Simulation summary

formula, space group, case, functional, remark, result
reaction Ru(EtCp)(dmpd)* → Ru(CH3C(CH2)CC(CH2)CH3)(EtCp)* + H* on Ru(10-11), -, "dmpd: 2,4-dimethylpentadienyl", optB88-vdW//rev-vdW-DF2, this method puts whole depositions too far uphill, ΔE of reaction with adsorbates at infinite separation -2.87 eV
the reaction cyclo[CH(SiI)CHCHCHCH]* → cyclo[CH(Si)CHCHCHCH]* + I* on Si-terminated IrSi(011) (axes b < a < c), -, -, rev-vdW-DF2, not checked against measurements, ΔE of reaction with adsorbates at infinite separation 0.22 eV
4H-silicon carbide, -, "Cr-for-Si substitution (Cr_Si), Wyckoff 2b site, 4-fold coordinated by C, mean neighbour distance 1.89 Å", DD-RSH-CAM, this method missed its lab check, highest stable charge state 0.00 e
amorphous InGaZnO4 of low density (5.24 g/cm³), -, "O atom (bonded to 1 In, 1 Ga and 1 Zn at 1.83 to 2.05 Å), defect-free, quenched sample 8", LAK on r2SCAN geometries, such values missed their lab check; a learned potential made the glass, ¹⁷O quadrupolar coupling constant C_Q 4.37 MHz
SiH3Cl adsorbed on the Mo (321) facet, -, -, rev-vdW-DF2, "some starts fell apart, so it may be short-lived", vibrational zero-point energy change accompanying adsorption -0.05 eV; net charge of the adsorbed species by Bader analysis -0.83 e; adsorption-induced work function change at a coverage of one adsorbate per 1.11 nm² 0.13 eV; highest-frequency harmonic mode of the adsorbate 2132 cm-1
LaIrAs, I41md, r2SCAN structure, PBEsol + Boltzmann transport with a constant mean free path, not checked against measurements, "Δρ⊥/ρ0 (orbital, averaged over three axes, Bλ = 100 T·nm) 1.7 %; Δρ⊥/ρ0 (orbital, averaged over three axes, Bλ = 1000 T·nm) 46 %; orbital LMR at B × MFP = 100 T nm (mean of three axes) 0.49 %; orbital LMR at B × MFP = 1000 T nm (mean of three axes) 9.8 %"
second intermediate in the aqueous cleavage of the Si-C bond of SiF3-CH3 (a cluster model of a low-k organosilicate) by HF2⁻, -, "3 further explicit waters, etchant at 1 mol/L, associative path; at this point: adduct", ωB97M-V/SMD//B3LYP-D4, -, Wiberg bond index of the Si–C bond to the leaving group 0.70; IAO net charge q(Si) of the central atom 1.90 e; IAO partial charge of the leaving carbon atom -0.93 e
otherwise adsorbate-free Si(001)(2×1), -, "band of the Si-Si stretch of SiH bonded to Ge and two Si (mixed with the motion of the slab's own bonds; one mode per cell) at the reacting site after the step SiH2* → SiH* + H* (bridging neighbouring atoms of two dimers in one row (Si and Ge)), cell area 2.4 nm²", r2SCAN+rVV10, the product may have lower forms, harmonic vibrational wavenumber ν̃ 486 cm-1; harmonic frequency with H replaced by D 491 cm-1